Simulation summary

A substrate-free layer, 1.9 nm thick, parallel to the (110) plane of cubic AlRu in Pm3̄m (9-atomic-layer slab, ordered N adsorption on the top side at a coverage of 7.9 × 10¹⁴ atoms/cm², conduction along [11̄0] at 300 K) was studied in RPBE on rescaled r2SCAN geometries (remark: not checked against measurements), where its ballistic conductance per unit width equals 17.6 G₀/nm, its Sharvin conductance per unit area equals 0.708 ×10¹⁵ S/m², its ballistic conductance per area normalized to the bulk value equals 0.533 and its conductivity normalised by its bulk value at the same constant τ equals 0.334.
A free-standing 1.11 nm thick (111) film of Ir in Fm-3m (5 atomic layers, with 7.8 N atoms/nm² adsorbed in an ordered layer on the top face, 300 K, current along [10-1]) was studied in r2SCAN (remark: not checked against measurements; the adsorbed layer is unstable against desorbing as molecules), where its ballistic conductance per unit width equals 21.0 G₀/nm, its Sharvin conductance per unit area equals 1.46 ×10¹⁵ S/m², its ballistic conductance per area normalized to the bulk value equals 0.728 and its conductivity normalised by its bulk value at the same constant τ equals 0.473.
Within r2SCAN, a substrate-free layer, 0.44 nm thick, parallel to the (112) plane of tetragonal NbP in I4₁md (4 atomic layers thick, inequivalent surfaces, Nb termination on top, current in the [11̄0] direction at 300 K) (remark: not checked against measurements; gapped, so only thermal carriers conduct and the value is very unsure) is found to have a ballistic conductance per unit width of 0.0838 G₀/nm, a Sharvin conductance per unit area of 0.0148 ×10¹⁵ S/m², a ballistic conductance per area normalized to the bulk value of 0.224 and a conductivity normalised by its bulk value at the same constant τ of 0.0728.
Within PBEsol on rescaled r2SCAN geometries, a substrate-free layer, 0.65 nm thick, parallel to the (112̄0) plane of hexagonal MoP in P6̄m2 (conduction along [11̄00] at 300 K, 4 atomic planes thick) (remark: not checked against measurements) is found to have a ballistic conductance per unit width of 3.22 G₀/nm, a Sharvin conductance per unit area of 0.388 ×10¹⁵ S/m², a ballistic conductance per area normalized to the bulk value of 0.626 and a conductivity normalised by its bulk value at the same constant τ of 0.234.
A substrate-free layer, 1.73 nm thick, parallel to the (111) plane of cubic AlNi in Pm3̄m (21 atomic layers thick, Al-terminated top and bottom, current in the [12̄1] direction at 300 K) was studied in RPBE on rescaled r2SCAN geometries (remark: not checked against measurements), where its ballistic conductance per width G/W at -0.2 eV relative to the Fermi level equals 16.7 G₀/nm, its ballistic conductance per width G/W at -0.1 eV relative to the Fermi level equals 15.8 G₀/nm, its ballistic conductance per width G/W at +0.1 eV relative to the Fermi level equals 17.3 G₀/nm and its ballistic conductance per width G/W at +0.2 eV relative to the Fermi level equals 14.4 G₀/nm.
A substrate-free layer, 1.13 nm thick, parallel to the (110) plane of tetragonal MoSi₂ in I4/mmm (5-atomic-layer slab, ordered N adsorption on the top side at a coverage of 5.6 × 10¹⁴ atoms/cm², conduction along [11̄0] at 300 K) was studied in RPBE on rescaled r2SCAN geometries (remark: not checked against measurements), where its ballistic conductance per width G/W at -0.2 eV relative to the Fermi level equals 2.86 G₀/nm, its ballistic conductance per width G/W at -0.1 eV relative to the Fermi level equals 2.82 G₀/nm, its ballistic conductance per width G/W at +0.1 eV relative to the Fermi level equals 4.66 G₀/nm and its ballistic conductance per width G/W at +0.2 eV relative to the Fermi level equals 5.07 G₀/nm.
A substrate-free layer, 1.23 nm thick, parallel to the (111) plane of cubic CoSi₂ in Fm3̄m (12-atomic-layer slab, both surfaces Si-terminated, unrelaxed spacing of 0.77 Å to the subsurface Co layer, ordered O adlayer (8.2 atoms/nm²) on the top surface, T = 300 K, transport along [12̄1]) was studied in RPBE on rescaled r2SCAN geometries (remark: not checked against measurements), where its ballistic conductance per width G/W at -0.2 eV relative to the Fermi level equals 9.98 G₀/nm, its ballistic conductance per width G/W at -0.1 eV relative to the Fermi level equals 10.3 G₀/nm, its ballistic conductance per width G/W at +0.1 eV relative to the Fermi level equals 10.1 G₀/nm and its ballistic conductance per width G/W at +0.2 eV relative to the Fermi level equals 8.97 G₀/nm.
Within PBEsol on rescaled r2SCAN geometries, a substrate-free layer, 1.78 nm thick, parallel to the (101̄0) plane of hexagonal NTa in P6̄m2 (14 atomic layers thick, inequivalent surfaces, Ta termination on top, current in the [0001] direction at 300 K) (remark: not checked against measurements) is found to have a ballistic conductance per unit width of 7.19 G₀/nm, a Sharvin conductance per unit area of 0.314 ×10¹⁵ S/m², a ballistic conductance per area normalized to the bulk value of 9.84 and a conductivity normalised by its bulk value at the same constant τ of 8.85.
Within r2SCAN, a substrate-free layer, 0.79 nm thick, parallel to the (001) plane of tetragonal Mo₂N in I4₁/amd (12 atomic layers, 300 K, current along the more conductive in-plane <100> axis) (remark: not checked against measurements) is found to have a ballistic conductance per width G/W at -0.2 eV relative to the Fermi level of 8.45 G₀/nm, a ballistic conductance per width G/W at -0.1 eV relative to the Fermi level of 7.89 G₀/nm, a ballistic conductance per width G/W at +0.1 eV relative to the Fermi level of 6.95 G₀/nm and a ballistic conductance per width G/W at +0.2 eV relative to the Fermi level of 7.41 G₀/nm.
Within r2SCAN, a substrate-free layer, 0.43 nm thick, parallel to the (0001) plane of hexagonal Ru in P6₃/mmc (conduction along [11̄00] at 300 K, 2 atomic planes thick) (remark: not checked against measurements) is found to have a ballistic conductance per unit width of 8.69 G₀/nm, a Sharvin conductance per unit area of 1.58 ×10¹⁵ S/m², a ballistic conductance per area normalized to the bulk value of 1.12 and a conductivity normalised by its bulk value at the same constant τ of 0.796.
Within RPBE on rescaled r2SCAN geometries, a substrate-free layer, 0.47 nm thick, parallel to the (110) plane of cubic Ta in Im3̄m (conduction along [11̄1̄] at 300 K, 2 atomic planes thick) (remark: not checked against measurements) is found to have a ballistic conductance per unit width of 10.5 G₀/nm, a Sharvin conductance per unit area of 1.72 ×10¹⁵ S/m², a ballistic conductance per area normalized to the bulk value of 1.02 and a conductivity normalised by its bulk value at the same constant τ of 0.881.
A substrate-free layer, 1.15 nm thick, parallel to the (111) plane of cubic Al in Fm3̄m (5-atomic-layer slab, ordered Cl adsorption on the top side at a coverage of 7.3 × 10¹⁴ atoms/cm², conduction along [12̄1] at 300 K) was studied in PBEsol on rescaled r2SCAN geometries (remark: not checked against measurements; the adsorbed atoms are so close that they probably repel and overlap), where its ballistic conductance per unit width equals 14.1 G₀/nm, its Sharvin conductance per unit area equals 0.941 ×10¹⁵ S/m², its ballistic conductance per area normalized to the bulk value equals 0.628, its conductivity normalised by its bulk value at the same constant τ equals 0.394 and its ballistic conductance normalised by that of the bare film for the same transport direction equals 0.666.
Within r2SCAN, a substrate-free layer, 1.73 nm thick, parallel to the (0001) plane of hexagonal Os in P6₃/mmc (conduction along [11̄00] at 300 K, 8 atomic planes thick) (remark: not checked against measurements) is found to have a ballistic conductance per unit width of 29.4 G₀/nm, a Sharvin conductance per unit area of 1.32 ×10¹⁵ S/m², a ballistic conductance per area normalized to the bulk value of 1.17 and a conductivity normalised by its bulk value at the same constant τ of 1.01.
Within PBEsol on rescaled r2SCAN geometries, a free-standing 0.72 nm thick (110) film of Al3Sc in Pm-3m (5 atomic layers, both faces Al-terminated, with 4.2 H atoms/nm² adsorbed in an ordered layer on the top face, 300 K, current along [1-10]) (remark: not checked against measurements) is found to have a ballistic conductance per width G/W at -0.2 eV relative to the Fermi level of 6.21 G₀/nm, a ballistic conductance per width G/W at -0.1 eV relative to the Fermi level of 5.79 G₀/nm, a ballistic conductance per width G/W at +0.1 eV relative to the Fermi level of 5.47 G₀/nm and a ballistic conductance per width G/W at +0.2 eV relative to the Fermi level of 5.26 G₀/nm.
Within PBEsol on rescaled r2SCAN geometries, a substrate-free layer, 0.32 nm thick, parallel to the (112̄0) plane of hexagonal Pd₂Si in P6̄2m (5 atomic layers thick, different top and bottom surfaces, top Pd-terminated and truncated 0.44 Å above the next Pd layer down, conduction along [0001] at 300 K) (remark: not checked against measurements) is found to have a ballistic conductance per unit width of 2.07 G₀/nm, a Sharvin conductance per unit area of 0.498 ×10¹⁵ S/m², a ballistic conductance per area normalized to the bulk value of 1.04 and a conductivity normalised by its bulk value at the same constant τ of 0.570.
Within RPBE on rescaled r2SCAN geometries, a substrate-free layer, 0.38 nm thick, parallel to the (110) plane of cubic NiSi₂ in Fm3̄m (conduction along [11̄0] at 300 K, 2 atomic planes thick) (remark: not checked against measurements) is found to have a ballistic conductance per width G/W at -0.2 eV relative to the Fermi level of 2.28 G₀/nm, a ballistic conductance per width G/W at -0.1 eV relative to the Fermi level of 2.16 G₀/nm, a ballistic conductance per width G/W at +0.1 eV relative to the Fermi level of 2.87 G₀/nm and a ballistic conductance per width G/W at +0.2 eV relative to the Fermi level of 3.58 G₀/nm.